DFT results

Zn2Mg2SeTe3 (R3m), -2% uniaxial strain along [11-20] by DFT-r2SCAN -> volume 29.1 Å³/atom
Ba2CaMgZn2Se6 (C2/m) by DFT-r2SCAN -> volume 26.5 Å³/atom
CdHgZn<sub>2</sub>Se<sub>4</sub> (R3m, No. 160) by DFT-PBEsol -> energy of formation -0.50 eV/atom
InAl<sub>4</sub>AsSb<sub>4</sub> (R3m, No. 160), +1.5% uniaxial strain along [11-20] by DFT-r2SCAN -> mean transverse strain -0.373 %
L12 TiRh<sub>3</sub>, -3% uniaxial strain along [001] by DFT-r2SCAN -> lowest optical phonon at the zone centre (negative if imaginary) 163.0 cm⁻¹
Sc<sub>2</sub>InY<sub>2</sub>N<sub>5</sub> (I4mm, No. 107) by DFT-HSE06 -> calculated band gap 1.28 eV
MgHg4S3Te2 (R3m) by DFT-r2SCAN -> volume 29.3 Å³/atom
calcium ferrite-type strontium indate, -3% biaxial strain in the (010) plane, other dimensions held by DFT-r2SCAN (remark: doubtful: two programs disagree under PBEsol) -> energy relative to the unstrained cell 26.06 meV/atom
Ag<sub>4</sub>Hg (Immm, No. 71) by BEEF-vdW -> energy of formation 0.07 eV/atom
RbKPdBr4 (Pmmm) by DFT-HSE06 -> calculated smallest direct gap 2.726 eV
ZnNbF6 (P312), at 5 GPa by DFT-r2SCAN -> density of states within about 0.2 eV of the Fermi level 1.360 states/eV per atom
lithium potassium sulfate (KLiSO<sub>4</sub>) (F-43m, No. 216) by MACE-MPA-0 (machine-learned potential) -> lowest optical phonon at the zone centre (negative if imaginary) -116.7 cm⁻¹